compound  space group  system  method  remark  result
SnZrBr6  R-3  -  r2SCAN  doubtful  hole effective mass (harmonic mean over directions) 1.292 m0
InGaAl2Sb4  Cm  -  LDA  doubtful: the gap is so narrow that the bands may be inverted  hole effective mass (harmonic mean over directions) 0.066 m0
zinc orthosilicate  No. 121  -  PBEsol  -  hole effective mass (harmonic mean over directions) 1.751 m0; shear modulus (VRH average) 35.58 GPa; isotropic Young's modulus in the Voigt–Reuss–Hill (VRH) scheme 96.14 GPa; elastic stiffness coefficient c11 138.5 GPa; elastic stiffness coefficient c12 87.47 GPa
Mg2Zn3Se5  R3m  -  PBEsol  -  hole effective mass (harmonic mean over directions) 0.338 m0
CsIn₄Cl₅  No. 87  -  LAK  -  hole effective mass (harmonic mean over directions) 0.764 m0
Cs₂SnP₂  No. 72  -  LDA  -  hole effective mass (harmonic mean over directions) 0.885 m0
LaSb₂O₄I  No. 123  -  r2SCAN  -  hole effective mass (harmonic mean over directions) 0.595 m0
YTeH  No. 12  -  r2SCAN+rVV10  doubtful  hole effective mass (harmonic mean over directions) 0.929 m0
YInF4  C2/c  -  r2SCAN  -  hole effective mass (harmonic mean over directions) 1.208 m0
Y4Sc2WO12  P1  -  r2SCAN+rVV10  doubtful  hole effective mass (harmonic mean over directions) 3.067 m0
K₄SiGeAs₄  No. 23  -  r2SCAN+D3(BJ)  -  hole effective mass (harmonic mean over directions) 1.015 m0
Al₃P₂N  No. 115  -  PBEsol  doubtful  hole effective mass (harmonic mean over directions) 0.541 m0
KLi₂AsS₄  No. 121  -  PBEsol  doubtful: two programs disagree under PBEsol  hole effective mass (harmonic mean over directions) 2.242 m0
CsNaS  No. 131  -  mBJ  -  hole effective mass (harmonic mean over directions) 2.342 m0
K2CdSiSe4  I-42m  -  PBEsol  doubtful  hole effective mass (harmonic mean over directions) 1.180 m0
Sr2GaNbO6  I4/m  -  LDA  doubtful  hole effective mass (harmonic mean over directions) 1.695 m0
Na₂La₂SSe₃  No. 156  -  r2SCAN  -  hole effective mass (harmonic mean over directions) 0.846 m0
LiIn₂PS₂  No. 119  -  GAM  -  hole effective mass (harmonic mean over directions) 0.487 m0
NaLiCa₂AsP  No. 25  1 + 1 superlattice  LDA  doubtful  hole effective mass (harmonic mean over directions) 2.609 m0
Sr₂Ca₂AsS₂Cl  No. 44  -  OFR2  -  hole effective mass (harmonic mean over directions) 0.498 m0
Sc₃In₂GaN₆  No. 164  -  TASK  -  hole effective mass (harmonic mean over directions) 0.640 m0
barium metaniobate  No. 12  -  r2SCAN  doubtful  hole effective mass (harmonic mean over directions) 1.402 m0
Rb₂I₂BrCl  No. 2  2 + 2 superlattice  N12  -  hole effective mass (harmonic mean over directions) 2.501 m0
SrCaAl2Si2O8F2  C2  -  PBEsol+D3  -  hole effective mass (harmonic mean over directions) 2.788 m0